Calculated properties

crystal & system & theory & net spin on coordinated PH₃ by Hirshfeld partitioning \\
\hline
gaseous YCl3(PH3)⁻ & doublet, anion of: trichloro(phosphine)yttrium & ωB97X-D3(BJ) & 0.26 \\